{"compound": "N2 on Ru(0001) with 1.3 cod nm⁻² preadsorbed", "system": "1.59 nm² cell, cod: 1,5-cyclooctadiene", "method": "r²SCAN+rVV10//rev-vdW-DF2", "remark": "the same calculation in rev-vdW-DF2 missed its lab check on clean surfaces; the clean surface's cell may differ in width", "adsorption energy penalty vs. the clean surface (positive = weaker binding) [eV]": -0.02}